{"compound": "[Pb(C2H3N3)2(H2O)3]²⁺(aq)", "system": "roughly square pyramidal, singlet, ligand bound by 2 ring N, protonated at ring N ×2; ligand, in any protonation state: 1,2,4-triazole", "method": "B3LYP-D4/C-PCM with 12 explicit outer waters", "average Pb–N(ring) bond length [Å]": 2.532, "average Pb–OH₂ bond length [Å]": 2.665, "no. of H-bonds donated to outer H₂O": 5, "H-bond count with outer waters (solute as acceptor)": 3}